hexagonal PrIr₃B₂ (No. 191) by r²SCAN → states at Fermi level with spin-orbit coupling 0.41 per eV per atom
BaMgSn (P63/mmc) by r²SCAN → states at Fermi level with spin-orbit coupling 0.08 per eV per atom
rhombohedral Sc₄MgIr₂Ga (No. 166) by r²SCAN → states at Fermi level with spin-orbit coupling 0.52 per eV per atom
tetragonal Mn₂Fe₂NiIrGa₂ (No. 115) by r²SCAN → states at Fermi level with spin-orbit coupling 0.62 per eV per atom
ZrRhIrCu (Pmmm) by r²SCAN → states at Fermi level with spin-orbit coupling 0.86 per eV per atom, cohesive energy with spin-orbit coupling 5.90 eV/atom
orthorhombic Y₂Fe₃Ir₂B₄ (No. 69) by r²SCAN → states at Fermi level with spin-orbit coupling 0.15 per eV per atom, cohesive energy with spin-orbit coupling 5.90 eV/atom
orthorhombic Ca₈Au₃As₂ (No. 65) by r²SCAN → states at Fermi level with spin-orbit coupling 0.46 per eV per atom
BaIr (P63/mmc) by r2SCAN+rVV10 → states at Fermi level with spin-orbit coupling 0.61 per eV per atom
Nb2Co3Ir3 (Pmmm) by r²SCAN → states at Fermi level with spin-orbit coupling 0.57 per eV per atom, cohesive energy with spin-orbit coupling 6.07 eV/atom
tetragonal Ba₅Zn₂Sn (No. 140) by r²SCAN → states at Fermi level with spin-orbit coupling 0.67 per eV per atom
orthorhombic NpNiSn (No. 62) by r²SCAN → states at Fermi level with spin-orbit coupling 0.71 per eV per atom
monoclinic Ba₃Au₂Ga₄ (No. 12) by r²SCAN → states at Fermi level with spin-orbit coupling 0.52 per eV per atom